Computed values

With rev-vdW-DF2//r2SCAN+rVV10, we obtain for N$_{2}$O on clean InP(110) (undissociated, 0.68 molecules/nm²) (remark: the same calculation in r2SCAN+rVV10 missed its lab check; at best metastable, as a reacted form is lower in r2SCAN+rVV10) an E$_{slab}$+ads − E$_{slab}$ − E$_{ads}$,free of -0.28 eV.

With DD-PBE0 on HSE06 geometries, we obtain for interstitial oxygen in monoclinic Ga$_{2}$O$_{3}$ (charge -1, spin 1/2, about Ci symmetry, nucleus: Ga with 5 O at 1.86 to 2.00 Å, 2.0 Å from the atom with the most spin, mean of 2 alike) (remark: this charge is never the stable one; the isotropic part lacks core polarization) a Fermi contact term for ⁶⁹Ga of -81.5 MHz and a b(⁶⁹Ga) (axial hf term, A∥ = a + 2b) of -1.45 MHz.

Calculations on a free-standing (111) film of 5 cation layers cut from cubic P-43m HfO2 (with 4 H2O taken up on each face per 44 Å² cell) with r2SCAN+rVV10 (remark: not checked against measurements; the film left that phase as it relaxed, and what it became depends on the search; some molecules are loosely bound and turn easily; sensitive to the arrangement of H) yield an out-of-plane distance between metal-ion layers 1 and 2, numbered from the termination with the higher vacuum level of 3.089 Å, an out-of-plane distance between metal-ion layers 2 and 3, numbered from the termination with the higher vacuum level of 3.105 Å, an out-of-plane distance between metal-ion layers 3 and 4, numbered from the termination with the higher vacuum level of 3.112 Å and an out-of-plane distance between metal-ion layers 4 and 5, numbered from the termination with the higher vacuum level of 3.114 Å.

With LAK on r2SCAN geometries, we obtain for an O atom (neighbours Zn at 1.93 Å (which has 3 O), Zn at 2.02 Å (4 O), Zn at 2.05 Å (4 O), In at 2.09 Å (5 O); 2.41 Å from the defect) at interstitial H (charge 0; as H on metal; nearest metals Zn at 1.7 Å, Zn at 1.8 Å, Zn at 2.5 Å, Zn at 2.8 Å and Zn at 2.8 Å) in indium zinc oxide (amorphous, 1 In per 3 Zn) (remark: a learned potential made the glass; the structure isn't a minimum in HSE06; this form is never the stable one in HSE06) a site-projected s spin magnetisation (PAW sphere) of 0.002 electrons and an atomic p spin population (PAW sphere) of 0.068 electrons.

With r2SCAN on r2SCAN+rVV10 geometries, we obtain for intact adsorbed MeOH on α-cristobalite SiO2(101) with 4.9 single silanols per nm² (coverage 0.61 per nm²) an adsorption-induced vacuum level shift ΔE$_{vac}$ (relative to the surface without adsorbate) of -0.38 eV.

With PBE0-D3(BJ)//ωB97X-D3(BJ), we obtain for the product complex (PC) for the silylation MoO$_{2}$I$_{2}$(g) + Si$_{2}$H$_{6}$(g) → MoO$_{2}$(SiH$_{3}$)I(g) + SiH$_{3}$I(g) (singlet state) (remark: not checked against measurements) a H(298 K) − ΣH(free reactants, 298 K) of 36.7 kJ mol⁻¹.

With r²SCAN, we obtain for the vacancy–oxygen complex ($\mathrm{V_{Si}}$–$\mathrm{O_{i}}$) in beta-Si$_{3}$N$_{4}$ (charge +3, C1 symmetry, atom: the defect's O, with 2 N as neighbours) an on-site IFC along the stiffest principal axis (rest of the lattice fixed) of 29.3 eV/Å², an on-site IFC (intermediate axis, other atoms fixed) of 24.3 eV/Å² and a minimum principal value of the onsite force-constant tensor Φ$_{ii}$ (all other atoms clamped) of 7.18 eV/Å².

Calculations on Al/Ni-terminated NiAl(110) with adsorbed Al(C$_{2}$H$_{5}$)F$_{2}$ with RPBE//rev-vdW-DF2 (remark: the same calculation in rev-vdW-DF2 missed its lab check) yield a chemisorption or physisorption energy (negative if bound) of -0.96 eV and a formation energy referenced to solid Al and gas-phase CH$_{4}$, HF and H$_{2}$ of -1.91 eV.

Calculations on gaseous SnH2(NH2Me) with PBE0-D3(BJ) yield an interatomic distance between the central tin atom and the hydrogen atom of the ligand of 1.783 Å, an interatomic distance between the central tin atom and the nitrogen atom of the ligand of 2.365 Å, an IAO charge on the central Sn of 0.13 e and an atoms-in-molecules (AIM) charge of the central Sn atom of 0.79 e.

Calculations on the gas-phase ion-pair dissociation e⁻ + RuBr$_{2}$(CO)$_{4}$ → RuBr(CO)$_{4}$⁺ + Br⁻ + e⁻ with r2SCAN-D4//ωB97X-D3(BJ) (remark: not checked against measurements) yield a thermodynamic threshold (T = 0 K) of 6.99 eV.

With r2SCAN-D4//ωB97X-D3(BJ), we obtain for the gas-phase dissociative ionization e⁻ + GaCpCl2 → GaCl2 + Cp⁺ + 2 e⁻ (remark: not checked against measurements) a thermodynamic threshold (T = 0 K) of 10.70 eV.

Calculations on an isolated pair of neutral Ne and Cu atoms (lowest electronic state found, head-on collision, by centre-of-mass energy) with scalar-relativistic CCSD(T) (remark: not checked against measurements) yield a distance of closest approach r$_{0}$ at E = 1000 eV of 0.4125 Å and a distance of closest approach r$_{0}$ at E = 3000 eV of 0.270 Å.